an O vacancy holding one H in amorphous In-Sn oxide (In:Sn = 9:1), charge +1, as a hydroxyl whose O is bonded to Sn at 2.14 Å, In at 2.21 Å, In at 2.61 Å, with the next O 2.72 Å from H / DFT (r2SCAN) (remark: a learned potential made the glass; this method's wavenumbers just missed their lab check) / O-H stretching vibration wavenumber without anharmonic correction: 3444 cm^-1 / O-H bond length: 0.976 Å / net Bader charge of H: 0.52 e
BiSbTe3 [P2/m], C incorporated on the Sb sublattice, alloy with an ordered atomic arrangement / r2SCAN+rVV10 / Bader charge on C for defect charge state q = +1: -0.99 e / Bader charge on C for defect charge state q = 0: -1.00 e / Bader charge on C for defect charge state q = -1: -0.76 e
antipolar orthorhombic (Pbca) Hf0.5Zr0.5O2 with Be on 3.12% of the cation sites and compensating vacancies on 1.56% of the O sites, clamped to the polar phase's (111) plane at -2% biaxial strain, in its own lowest orientation, one quasi-random Zr16Hf15BeO63 cell / r2SCAN+rVV10 / effective coordination number of O: 3.3 / average bond length l_av of O: 2.099 Å
otherwise bare Ge(001)-(2×1), reaction SiH2Cl* → SiH2* + Cl* (decomposition of an adsorbed fragment; the group's Cl moves to a surface Ge atom that is three or more bonds from its site, and its Si atom bonds to a surface Ge atom that is two bonds from its site) at the two atoms of one dimer (Ge-SiH2Cl and Sn-Cl), in-plane supercell area 2.56 nm² / r2SCAN+rVV10 (remark: not checked against measurements; a state with two lone dangling bonds may have a lower, spin-polarized form; other bonds change too; the reference surface relaxed to a lower form) / energy of reaction: 0.56 eV
HfSiO4 [I41/amd], interstitial N / r2SCAN with HSE06 band edges (remark: a lower state may be missing; such peaks were too low in GaN) / PL band maximum ħω_max for radiative capture of a CBM electron in charge state 0: 2.62 eV
HfO2 [Pca2_1], defect pair of Sc incorporated on the Hf sublattice and a H interstitial, charge -1, spin 1/2, about C1 symmetry, nucleus: O with 1 H at 1.03 Å, 1 Sc at 2.14 Å and 2 Hf at 2.18 to 2.30 Å, 1.03 Å from the atom with the most spin / r2SCAN on HSE06 geometries (remark: this charge is never the stable one; the electron may be partly the host's own; in a test radical the isotropic part was over 25% off the all-electron value) / isotropic ¹⁷O HFCC: -98.8 MHz / anisotropic ¹⁷O hyperfine coupling constant b (A∥ = a + 2b): -15.4 MHz
decomposition of surface-bound NH3 to surface-bound NH2 and H on Ir(111) with 7.8 coadsorbed Cl atoms per nm², slab cell with a surface area of 1.03 nm² / harmonic transition-state theory on rev-vdW-DF2 (remark: this method missed its lab check on clean surfaces' barriers; the layer rearranges into a higher form than its reference, and a lower one may exist; the search may have missed a lower arrangement of the layer) / log10 k_fwd (s⁻¹) at 200 °C: -5.9 / log10 k_fwd (s⁻¹) at 300 °C: -2.5 / log10 k_fwd (s⁻¹) at 400 °C: -0.1 / 300 °C reverse rate constant per site at unit coverages, log10(k/s⁻¹): 9.5 / log10(reaction probability per collision from the gas) at 300 °C, site blocking by the layer ignored: -6.3
amorphous ternary oxide containing indium and zinc in a mole ratio of 5 to 1, In atom (bonded to 6 O; 3.88 Å from the defect) at interstitial H (charge +1; as a hydroxyl; nearest metals Zn at 2.4 Å, In at 2.7 Å, In at 2.8 Å, In at 3.0 Å and In at 3.5 Å) / DFT (r2SCAN) (remark: such values missed their lab check, which had only other elements; a learned potential made the glass) / C_Q(¹¹⁵In): 118 MHz / EFG asymmetry parameter η: 0.68
luzonite Ga0.75Al0.25As, Ag interstitial, alloy with an ordered atomic arrangement / DFT (r2SCAN) / Bader charge on Ag for defect charge state q = +1: 0.12 e
the Mo adatom on Mo/Si-terminated C11b MoSi2(110), ideal cut / RPBE + transition-state theory with r2SCAN vibrations (remark: the same calculation in r2SCAN missed its lab check on pure metals' adatoms; its lowest form is Mo on Si's site plus Si adatom; uses lower magnetic states in which it wasn't relaxed; this ideal face wouldn't be stable in equilibrium) / decimal logarithm of the defect diffusivity in cm²/s for surface migration along [-110] at 300 °C: -17.8
inward migration of hydrogen at the Ni/Si-terminated (010) surface of NiSi, b < a < c setting, least strongly bound atom of a 10.4 nm⁻² H adlayer (6/cell), the rest staying adsorbed, lowest-energy surface site → lowest-energy site ≤ 2.15 Å deep / r2SCAN+rVV10 on rescaled rev-vdW-DF2 geometries (remark: not checked against measurements) / effective barrier for the overall process, ZPE not included: 1.18 eV
RuCp2 adsorbed on hydroxylated monoclinic ZrO2(-111), with 2.3 terminal OH, 2.3 bridging OH and 2.3 H2O per nm², coverage 0.75 per nm², intact / r2SCAN+rVV10 / surface preparation energy (distortion to the adsorption geometry): 0.30 eV / deformation energy of the adsorbate: 0.03 eV / adsorbate-surface interaction energy relative to the deformed fragments: -1.14 eV / ΔE_c,nl on adsorption (nonlocal dispersion term): -0.54 eV
amorphous indium gallium zinc oxide with an atomic ratio of In:Ga:Zn = 4:1:1, O atom (bonded to 3 In and 1 Zn; 3.18 Å from the defect) at an O vacancy holding one H (charge +1; as H on metal; the missing O was bonded to 2 In and 1 Ga; nearest metals Ga at 1.7 Å, In at 2.4 Å, In at 2.6 Å, In at 3.3 Å and In at 3.6 Å) / DFT (r2SCAN) (remark: not checked against measurements; a learned potential made the glass; without the cell's charged background, about 0.2 eV higher per unit of positive charge; with the core hole its sign may differ) / initial-state ΔBE(O 1s) vs. the O mean in the defect-free film: 0.24 eV / ΔE_B(O 1s, initial state) with respect to the same site in the defect-free cell: 0.09 eV
As dangling bond with one As, one Ga and one In back-bond near the Al2O3/As-terminated In0.5Ga0.5As(001) interface, 1.3 Å into the In0.5Ga0.5As from interface 1, the upper As-terminated (001) face of In0.5Ga0.5As against Al2O3, total charge 0, reaction: As-H → bare As + H on a nearby anion / RPBE + transition-state theory with a kT/h prefactor (remark: one path at one site in one model; not checked against measurements) / order of magnitude, log10(k/s⁻¹), of the forward rate with zero-point vibrational energy correction at 125 °C: -4.3 / order of magnitude, log10(k/s⁻¹), of the forward rate with zero-point vibrational energy correction at 400 °C: 2.9
(101) face of fluorinated anatase TiO2 (terminal F: 5.2 per nm², bridging F: 5.2 per nm²) after 2.6 O per nm² were each replaced by 2 F atoms, 1.16 nm² slab cell / r2SCAN+rVV10 (remark: a rebuilt layer, which a real surface needn't reach; from a provisional projection) / mean ICOHP of the intact back bonds to F before the modification (lifted surface Ti bonded to 3 F of the added atoms): -3.33 eV / mean ICOHP of the intact back bonds to F after the modification (lifted surface Ti bonded to 3 F of the added atoms): -1.93 eV
(111) face of bare palladium, ordered monolayer of the thiol C12H26S (R-SH → RS* + ½ H2, R = dodecyl), 3.81 molecules per square nanometre, with 1 in the computational cell / rev-vdW-DF2 (remark: not checked against measurements; r2SCAN+rVV10's magnetism here may be an artefact) / per-molecule reaction energy ΔE_r (from the uncoated surface and gaseous reactant, ΔE_r < 0 favorable): -2.62 eV / ΔE_rxn per unit area (vs uncoated surface + gas, negative if exothermic): -10.0 eV/nm² / work function of the bare surface: 5.59 eV
otherwise H-covered Si(001) with a (2×1) reconstruction, reaction AsHC(CH3)3* → AsH2* + CH2C(CH3)2(g) (β-hydride elimination; the group's β H atom goes to the As atom that bore the alkyl) at the two atoms of one dimer (Si-AsHC(CH3)3 and Si-H), in-plane supercell area 2.36 nm² / RPBE//r2SCAN+rVV10 (remark: not checked against measurements; a lower path may exist; a spin crossing wasn't calculated; a structure isn't fully relaxed; its electronic state is in doubt; the saddle may be that of another motion) / activation energy: 1.68 eV / E_a,rev (from adsorbed products): 1.37 eV
CH3 on Ru(10-15) precovered with C7H11 (2,4-dimethylpentadienyl) at 1.2 per nm², 1.69 nm² cell, dmpd: 2,4-dimethylpentadienyl / optB88-vdW//rev-vdW-DF2 (remark: the same calculation in rev-vdW-DF2 missed its lab check on clean surfaces) / adsorption energy (negative values indicate binding): -2.50 eV
Ge(111) covered by 1 ML H (one per top Ge atom), etch step (*Ge)3GeBr + HCl(g) → (*Ge)2GeBrCl + *GeH (HCl breaking the Ge-Ge back bond), 1.25 nm² slab cell / r2SCAN+rVV10 / ZPE correction to the activation energy from the adsorbed state: -0.07 eV / ΔZPE of the transition state relative to the separated reactants: -0.03 eV / ΔZPE_ads (before reaction): 0.04 eV / zero-point energy correction to the reaction energy, from separated reactants to product: 0.05 eV
hexagonal GaN, defect pair of Mn incorporated on the Ga sublattice and a F interstitial, charge 0, spin 3/2, about Cs symmetry, nucleus: Mn with 1 F at 1.82 Å and 4 N at 1.92 to 2.02 Å, part of the defect and with the most spin / hybrid DFT (HSE06) / local spin population from Voronoi analysis: 3.265 electrons / local s-channel spin population (PAW-sphere projection): 0.025 electrons / integrated p spin density inside the atomic PAW sphere: 0.031 electrons / d-orbital spin population in the atom's PAW sphere: 3.168 electrons
a free-standing (101) film of 6 cation layers cut from tetragonal (P42/nmc) ZrO2, indexed on a 3.6 × 3.6 × 5.2 Å cell, 1×2 cell, bare, doped with 1 Si for Zr per 91 Å² cell, dopants in the middle layers / r2SCAN+rVV10 (remark: not checked against measurements) / Si solution energy E_sol (α-cristobalite as source, monoclinic ZrO2 as by-product): 0.836 eV per Si / unsigned change in vacuum-level step relative to the undoped film: 0.02 eV
4H-SiC [P63mc], vanadium (V, which isn't a vacancy) on Si's site next to interstitial C, in its lowest form at each charge / hybrid DFT (HSE06) (remark: a charge isn't stable at this strain; not checked against measurements) / (0/-1) charge transition level above the VBM at -2% biaxial strain in the (001) plane: 1.318 eV
sphalerite-type CdTe, H interstitial, charge -1, atom: Cd with 1 H at 1.95 Å, 4 Te at 2.84 to 3.33 Å and 1 Cd at 3.35 Å, 2.0 Å from the defect / r2SCAN ΔSCF (remark: such values missed their lab check, which had only other elements) / ΔE_B(Cd 3d) relative to the perfect crystal: -0.63 eV / Cd 3d BE shift due to initial-state effects, relative to the perfect lattice: -0.61 eV / final-state relaxation contribution to the Cd 3d BE shift from the perfect-lattice value: -0.02 eV
amorphous ternary oxide containing indium and gallium in a mole ratio of 3 to 1, O atom (bonded to 4 In; 2.86 Å from the defect) at an O vacancy (charge +2; the missing O was bonded to 4 In; nearest metals In at 2.2 Å, In at 2.4 Å, In at 2.7 Å, In at 2.7 Å and In at 3.3 Å) / DFT (r2SCAN) (remark: such values missed their lab check; a learned potential made the glass; includes a lasting rearrangement of the glass) / ¹⁷O QCC (C_Q): 1.64 MHz / EFG asymmetry parameter η: 0.57